{"formula": "SrCaO2", "sg": "P4/mmm", "case": "pressure: 6 GPa", "xc": "rigid-ion Morse (force field)", "remark": "without LO-TO splitting", "highest Γ-point phonon frequency [cm-1]": 537}
{"formula": "Ba4Te3O", "sg": "Pm-3m", "xc": "DFT (r2SCAN)", "calculated density [g cm⁻³]": 4.934, "avg. NN distance rNN [Å]": 3.417, "lattice parameter a [Å]": 6.833, "mean bond length at the O site for 6-fold coordination [Å]": 3.417, "mean bond length at the Te site for 6-fold coordination [Å]": 3.417}
{"formula": "Al4TiGeO10", "sg": "Amm2", "case": "in the unit cell of Al4HfTiO10", "xc": "DFT (r2SCAN)", "remark": "without LO-TO splitting", "highest Γ-point phonon frequency [cm-1]": 849}
{"formula": "NiAuSn", "sg": "I4/mmm", "xc": "DFT (r2SCAN)", "mean atomic volume [Å^3/atom]": 17.3}
{"formula": "TiCo2ZnGe2", "sg": "P-3m1", "xc": "DFT (r2SCAN)", "calculated bandgap energy [eV]": 0.00}
{"formula": "NaBaTa2O6", "sg": "P4/mmm", "xc": "DFT (PBEsol)", "mean atomic volume [Å^3/atom]": 12.9}
{"formula": "scandium niobate (ScNbO4)", "sg": "I4_1/a", "case": "in the unit cell of LuNbO4", "xc": "hybrid DFT (HSE06)", "avg. NN distance rNN [Å]": 1.940, "average Sc-site bond length (8 nearest neighbors) [Å]": 2.307}
{"formula": "sodium lutetium sulfide (NaLuS2)", "sg": "R-3m", "case": "biaxial ε∥ = -1.5%, (0001) plane", "xc": "DFT (r2SCAN)", "lowest optical phonon frequency at Γ (imaginary shown as negative) [cm-1]": 126.0, "average high-frequency dielectric constant": 4.892, "long-wavelength refractive index n∞ averaged over polarisation directions": 2.212, "double refraction (ne − no)": -0.280}
{"formula": "beryllium telluride (BeTe)", "sg": "F-43m", "xc": "PET-OMat-S (machine-learned potential)", "mean phonon thermal conductivity κph at a temperature of 300 K [W/m-K]": 78.84, "average κL at 300 K (isotopically pure) [W/m-K]": 158.7}
{"formula": "SrWF6", "sg": "P312", "xc": "BEEF-vdW", "remark": "without LO-TO splitting", "highest Γ-point phonon frequency [cm-1]": 591}
{"formula": "MgCdSeTe", "sg": "R3m", "case": "pressure: 4 GPa", "xc": "WC", "mean atomic volume [Å^3/atom]": 27.8}
{"formula": "TiV3C2P2", "sg": "P3m1", "xc": "hybrid DFT (HSE06)", "mean atomic volume [Å^3/atom]": 11.1}
{"formula": "Fr2Na3I5", "sg": "C2/m", "xc": "DFT (PBEsol)", "calculated bandgap energy [eV]": 3.30}
{"formula": "TiAu2Al", "sg": "P6_3/mmc", "xc": "DFT (PBEsol)", "E_f [eV per atom]": -0.43}
{"formula": "SrHgSn", "sg": "P6_3mc", "case": "+1% uniaxial deformation along [0001]", "xc": "PET-MAD-S 1.6 (machine-learned potential)", "remark": "without LO-TO splitting", "highest Γ-point phonon frequency [cm-1]": 132}
{"formula": "TaNiGe", "sg": "P-6m2", "xc": "DFT (r2SCAN)", "mean atomic volume [Å^3/atom]": 14.1}
{"formula": "Ag8SF6", "sg": "R-3", "case": "+0.5% biaxial strain in the (10-10) plane", "xc": "PET-MAD-S 1.6 (machine-learned potential)", "remark": "without LO-TO splitting", "highest Γ-point phonon frequency [cm-1]": 347}
{"formula": "SrMoF6", "sg": "P312", "xc": "DFT (r2SCAN)", "calculated bandgap energy [eV]": 0.58}
{"formula": "ZrTaW2Ge2", "sg": "P4mm", "xc": "DFT (PBEsol)", "E_f [eV per atom]": -0.27}
{"formula": "stannite copper cadmium germanium sulfide", "xc": "hybrid DFT (HSE06)", "calculated min. direct gap [eV]": 1.600, "experiment": "Cu2CdGeS4 (orthorhombic, Pmn21): band gap 2.05 eV"}
{"formula": "hafnium germanate (HfGeO4)", "sg": "C222_1", "xc": "MGGAC", "calculated bandgap energy [eV]": 5.74}
{"formula": "RbIrS2", "sg": "R3m", "xc": "DFT (PBEsol)", "long-wavelength refractive index n∞ averaged over polarisation directions": 3.006}
{"formula": "HfSn3Zr4P2", "sg": "Fmmm", "xc": "hybrid DFT (HSE06)", "E_f [eV per atom]": 0.17}
{"formula": "RbNaS", "sg": "F-43m", "xc": "DFT (r2SCAN)", "remark": "without LO-TO splitting", "highest Γ-point phonon frequency [cm-1]": 171}
{"formula": "MgGa2SnAs4", "sg": "I-42m", "xc": "DFT (r2SCAN)", "E_f [eV per atom]": -0.42}
{"formula": "trirutile MgBi2O6", "case": "+3% strain along [001], no Poisson relaxation", "xc": "PET-OMat-S+D3(BJ) (machine-learned potential)", "strain energy Es [meV atom⁻¹]": 9.211, "stress along the uniaxial loading direction (positive for tension) [GPa]": 7.260}
{"formula": "In2Ga3As2Sb3", "sg": "R3m", "case": "+0.5% biaxial strain in the (10-10) plane", "xc": "r2SCAN0", "calculated bandgap energy [eV]": 0.46}
{"formula": "Mg2Ga2PN", "sg": "Imma", "xc": "hybrid DFT (HSE06)", "DOS within ~0.4 eV of EF [states/eV per atom]": 0.116}
{"formula": "YGaAl2N4", "sg": "Cm", "xc": "hybrid DFT (HSE06)", "calculated bandgap energy [eV]": 3.36}
{"formula": "HgZn3S3Se", "sg": "P3m1", "xc": "PET-OMAD-S (machine-learned potential)", "mean atomic volume [Å^3/atom]": 21.4}
{"formula": "Au3TaTe4", "sg": "P-43m", "case": "in the unit cell of Ag3TaTe4", "xc": "CAM-B3LYP", "calculated bandgap energy [eV]": 4.01}
{"formula": "AlB2PAs2", "sg": "Imm2", "case": "+2.4% uniaxial strain along [010]", "xc": "PET-OMat-S (machine-learned potential)", "lowest optical phonon frequency at Γ (imaginary shown as negative) [cm-1]": 160.4, "mean phonon thermal conductivity κph at a temperature of 300 K [W/m-K]": 95.71, "average κL at 300 K (isotopically pure) [W/m-K]": 96.74}